We ran GGA-PBEsol on the (100) surface of Ge2C [I-4m2] (5.2 Å film) and found that its work function is 5.01 eV.

We ran DFT-LDA on the (100) surface of Ti2NbGe2 [P4/mbm] (13.6 Å film) and found that its work function is 4.37 eV.

When Pd7Rh2(10-10) surface [P-31m] (12.3 Å thick layer) is calculated with HSE, the work function is 4.74 eV.

When the (100) surface of BaSr4Ca8 [C2/m] (18.9 Å film) is calculated with HSE, the work function is 2.71 eV.

We ran GGA-PBEsol on SnHgSr(11-20) surface [P6_3mc] (7.4 Å thick layer) and found that its work function is 3.74 eV.

When CoIr2Mn(100) surface [I-4m2] (3.6 Å thick layer) is calculated with r²SCAN, the work function is 4.62 eV.

We ran SCAN+rVV10 on FeLaSi2(001) surface [Cmcm] (10.0 Å thick layer) (remark: doubtful) and found that its work function is 3.73 eV.

We ran GGA-PBEsol on C40 TaGe2(0001) surface (11.2 Å thick layer) and found that its work function is 4.39 eV.

We ran r2SCAN+rVV10 on SnNiAuIn(010) surface [C2/m] (6.2 Å thick layer) and found that its work function is 4.53 eV.

When a (110) film of Sr2Ni3 (about 9 Å thick, with Ca for the outermost Sr) is calculated with r²SCAN, the work function is 3.14 eV.

When Ga2Mg5Ba(100) surface [Immm] (11.2 Å thick layer) is calculated with HSE12, the work function is 3.23 eV.

We ran HSE on NiFeHf6(100) surface [I4/mmm] (8.9 Å thick layer) and found that its work function is 3.82 eV.

When GaCu2Y2(010) surface [C2/c] (5.4 Å thick layer) is calculated with r2SCAN+SOC, the work function is 3.23 eV.

When Sr2N2F(010) surface [C2/c] (8.4 Å thick layer) is calculated with SG4, the work function is 1.93 eV.

When Pd5Pt2(001) surface [C2/m] (12.2 Å thick layer) is calculated with WC, the work function is 4.76 eV.

When Pt2PuSi2(100) surface [P4/nmm] (8.4 Å thick layer) is calculated with r²SCAN (remark: not the ground state), the work function is 4.26 eV.